DFT results

formula  case  functional  remark  ΣI_IR of their stretches (after the step, E ∥ surface normal) [km/mol]
otherwise H-terminated Si(110)  those unreacted Si-H bonds that were held in place (9 per cell) around the step GeH4(g) → GeH3* + H* (at two bonded surface atoms (bare Ge and bare Ge)), in-plane cell area of 1.3 nm²  finite-field PBEsol  not checked against measurements; the product may have lower forms; each bond is taken as a local mode  55